DFT results

Formula & Case & Functional & Remark & s-projected atomic spin population (PAW sphere) [electrons] & p contribution to the atom's net spin in its projector augmented-wave (PAW) sphere [electrons] \\
\hline
amorphous InGaZnO$_{4}$ & O atom (neighbours Zn at 1.90 Å (which has 3 O), In at 2.08 Å (5 O), In at 2.12 Å (6 O); 2.55 Å from the defect) at interstitial H (charge 0; as H on metal; nearest metals Zn at 1.7 Å, Zn at 2.0 Å, Ga at 2.7 Å, Zn at 2.9 Å and In at 3.2 Å) & HSE06 on r2SCAN geometries & a learned potential made the glass; this form is never the stable one in HSE06 & 0.003 & 0.092 \\